Calculated properties

[LDA] AgCu (P4/nmm): D(E) averaged from about 0.2 eV below to about 0.2 eV above EF = 0.271 states/eV per atom
[HSE03] Cu2Pt3 (P-3m1): D(E) averaged from about 0.2 eV below to about 0.2 eV above EF = 0.734 states/eV per atom
[PBEsol] V3PtN (Pm-3m): D(E) averaged from about 0.2 eV below to about 0.2 eV above EF = 0.911 states/eV per atom, G_VRH = 139.1 GPa, Young's modulus E in the Hill approximation = 356.6 GPa, stiffness matrix element C11 = 486.3 GPa, stiffness matrix element C12 = 166.5 GPa, stiffness matrix element C44 = 126.6 GPa
[r²SCAN+rVV10] titanium(IV) telluride (TiTe2) (P6_3mc): D(E) averaged from about 0.2 eV below to about 0.2 eV above EF = 0.436 states/eV per atom
[HSE06] CaAg2In (Fm-3m): D(E) averaged from about 0.2 eV below to about 0.2 eV above EF = 0.371 states/eV per atom
[HSE06] titanium diantimonide (TiSb2) (P4/nmm): D(E) averaged from about 0.2 eV below to about 0.2 eV above EF = 0.374 states/eV per atom
[WC] ruthenium monosilicide (RuSi) (Cmcm): D(E) averaged from about 0.2 eV below to about 0.2 eV above EF = 0.759 states/eV per atom, average band velocity magnitude at EF = 4.239 10⁵ m/s
[AM05] AgCuC2 (C2/m), on the lattice of AgCuO2: D(E) averaged from about 0.2 eV below to about 0.2 eV above EF = 0.248 states/eV per atom, average band velocity magnitude at EF = 3.763 10⁵ m/s
[HSEsol+SOC] LaWN2 (P4/mmm): D(E) averaged from about 0.2 eV below to about 0.2 eV above EF = 0.283 states/eV per atom, average band velocity magnitude at EF = 7.596 10⁵ m/s
[MS0] Hf2TaC3 (P-3m1): D(E) averaged from about 0.2 eV below to about 0.2 eV above EF = 0.216 states/eV per atom
[LDA] NbCr3 (Immm), on the lattice of VCr3: D(E) averaged from about 0.2 eV below to about 0.2 eV above EF = 0.594 states/eV per atom, average band velocity magnitude at EF = 5.529 10⁵ m/s
[HSE03] Ir2Cu2Pt (C2/m): D(E) averaged from about 0.2 eV below to about 0.2 eV above EF = 0.557 states/eV per atom
[LDA (VWN)] titanium disulphide (TiS2) (P6_3mc), +0.8% biaxial strain in the (0001) plane: D(E) averaged from about 0.2 eV below to about 0.2 eV above EF = 0.198 states/eV per atom
[PBEsol] YScPd2Ga2 (P-3m1): D(E) averaged from about 0.2 eV below to about 0.2 eV above EF = 0.559 states/eV per atom, G_VRH = 41.13 GPa, Young's modulus E in the Hill approximation = 109.1 GPa, stiffness matrix element C11 = 212.8 GPa, stiffness matrix element C12 = 108.4 GPa, stiffness matrix element C13 = 64.57 GPa
[SCAN] platinum digermanide (PtGe2) (Fm-3m): D(E) averaged from about 0.2 eV below to about 0.2 eV above EF = 0.360 states/eV per atom, average band velocity magnitude at EF = 7.782 10⁵ m/s
[r2SCAN] InSn (C2/m): D(E) averaged from about 0.2 eV below to about 0.2 eV above EF = 0.443 states/eV per atom, average band velocity magnitude at EF = 13.65 10⁵ m/s
[LDA] CoCu2Sn2 (P3m1), at 16 GPa: D(E) averaged from about 0.2 eV below to about 0.2 eV above EF = 0.359 states/eV per atom
[WC] InAlO3 (Pm-3m): D(E) averaged from about 0.2 eV below to about 0.2 eV above EF = 0.281 states/eV per atom
[HSEsol] Ti3Pt4 (I4/mmm), +1.6% uniaxial strain along [100]: D(E) averaged from about 0.2 eV below to about 0.2 eV above EF = 0.490 states/eV per atom, elastic strain energy = 1.388 meV atom⁻¹, uniaxial tensile stress (negative in compression) = 1.792 GPa
[PBEsol+SOC] antiperovskite Co3InN: D(E) averaged from about 0.2 eV below to about 0.2 eV above EF = 0.694 states/eV per atom, maximum atom-resolved spin moment = 0.829 Bohr magnetons, max. abs. orbital moment on a single atom = 0.038 Bohr magnetons
[LDA] AlZn3 (R-3m): D(E) averaged from about 0.2 eV below to about 0.2 eV above EF = 0.288 states/eV per atom, average band velocity magnitude at EF = 13.82 10⁵ m/s
[LAK] Zr2InN (R3m): D(E) averaged from about 0.2 eV below to about 0.2 eV above EF = 0.415 states/eV per atom, average band velocity magnitude at EF = 4.445 10⁵ m/s
[rSCAN] FeSi-type PdAl (remark: doubtful): D(E) averaged from about 0.2 eV below to about 0.2 eV above EF = 0.237 states/eV per atom
[TPSS] NiAu2CuSn2 (Immm): D(E) averaged from about 0.2 eV below to about 0.2 eV above EF = 0.432 states/eV per atom